DFT results

With PET-MAD-S 1.6 (machine-learned potential), we obtain for cubic Ca4Te3Se in Pm-3m, #221 a formation enthalpy of -2.0 eV per atom. Calculations on the (100) surface of Ba2SnPbO6 in I4/m (11.8 Å film) with PBE0@PBE (remark: doubtful: differences from other cells or methods may come from unequal k-meshes, smearings or other settings) yield a theoretical E_gap of 2.1 eV. Calculations on LaPdGa3 in I-4m2 with LDA yield a V/N of 19 Å3/atom. Calculations on substitutional Al on the Si site (Al_Si) in monoclinic Zr5C3Si2 in C2/m, #12 (1 of 6 replaced) with LDA yield an electronic DOS in a window of about ±0.4 eV centered on the Fermi energy of 0.291 states/eV per atom. Calculations on an isolated sheet of monoclinic Sb4SeTe5 in C2/m, #12 (1L) with LDA yield a theoretical E_gap of 0.6 eV. Calculations on a film with its surfaces parallel to the (101) planes of TiH2 (around 8 angstroms thick, outermost hydrogen swapped out for fluorine) with GGA-PBEsol yield an electronic DOS in a window of about ±0.2 eV centered on the Fermi energy of 0.561 states/eV per atom. With PBE+U, we obtain for the (010) orthorhombic MgCoF4 surface in Cmmm, #65 (6.6 Å thick) an EA of 3.5 eV. With LAK, we obtain for the (11-20) surface of GaAlN2 in P3m1 (9.4 Å film) an EA of 3.2 eV.